PET-OMAD-S (machine-learned potential) predicts that ordered InP₀.₅Sb₀.₅ (space group P2₁/m, no. 11) (remark: without LO-TO splitting) has a highest phonon wavenumber at q = 0 (without LO–TO splitting) of 258 cm⁻¹.
PET-OMat-S (machine-learned potential) predicts that RhCuSe4 (space group P2/m) (remark: without LO-TO splitting) has a highest phonon wavenumber at q = 0 (without LO–TO splitting) of 265 cm⁻¹.
GGA-PBEsol gives TiMnAl₂ (space group P4/mmm, no. 123) (remark: without LO-TO splitting) a highest phonon wavenumber at q = 0 (without LO–TO splitting) of 335 cm⁻¹.
MACE-MPA-0 (machine-learned potential) predicts that RhSn₂ (space group Fm-3m, no. 225) (remark: without LO-TO splitting) has a highest phonon wavenumber at q = 0 (without LO–TO splitting) of 145 cm⁻¹.
GGA-PBEsol gives PdNiCu₂ (space group R-3m, no. 166) (remark: without LO-TO splitting) a highest phonon wavenumber at q = 0 (without LO–TO splitting) of 283 cm⁻¹.
EAM (force field) gives CoPdNi₃ (space group Cm, no. 8) (remark: without LO-TO splitting) a highest phonon wavenumber at q = 0 (without LO–TO splitting) of 277 cm⁻¹.
GGA-PBEsol predicts that PtAu₄Ag₄ (space group I4/mmm, no. 139) (remark: without LO-TO splitting) has a highest phonon wavenumber at q = 0 (without LO–TO splitting) of 164 cm⁻¹.
r²SCAN predicts that Cr₈Ru (space group I4/mmm, no. 139) (remark: without LO-TO splitting) has a highest phonon wavenumber at q = 0 (without LO–TO splitting) of 371 cm⁻¹.
PET-OMAD-S (machine-learned potential) predicts that ordered NbW₀.₅Mo₁.₅ (space group Cmmm, no. 65) (remark: without LO-TO splitting) has a highest phonon wavenumber at q = 0 (without LO–TO splitting) of 256 cm⁻¹.
SevenNet-0 (machine-learned potential) predicts that Nb₄VSn₂ (space group R-3m, no. 166) (remark: without LO-TO splitting) has a highest phonon wavenumber at q = 0 (without LO–TO splitting) of 187 cm⁻¹.
GGA-PBEsol predicts that Ga₂Al₃O₈ (space group C2/m, no. 12) (remark: without LO-TO splitting) has a highest phonon wavenumber at q = 0 (without LO–TO splitting) of 758 cm⁻¹.
PET-MAD-S 1.6 (machine-learned potential) predicts that Ti4AlC2S (space group P-6m2) (remark: without LO-TO splitting) has a highest phonon wavenumber at q = 0 (without LO–TO splitting) of 618 cm⁻¹.
PET-OMat-S (machine-learned potential) predicts that Cd₃SSeTe (space group Cc, no. 9) (remark: without LO-TO splitting) has a highest phonon wavenumber at q = 0 (without LO–TO splitting) of 247 cm⁻¹.
GGA-PBEsol predicts that Rh₄CoNi₅ (space group C2/m, no. 12) (remark: without LO-TO splitting) has a highest phonon wavenumber at q = 0 (without LO–TO splitting) of 273 cm⁻¹.
EAM (force field) gives TaWCo4 (space group P-3m1) (remark: without LO-TO splitting) a highest phonon wavenumber at q = 0 (without LO–TO splitting) of 414 cm⁻¹.
r²SCAN gives Fe₆SiGe₂ (space group P-62m, no. 189) (remark: without LO-TO splitting) a highest phonon wavenumber at q = 0 (without LO–TO splitting) of 443 cm⁻¹.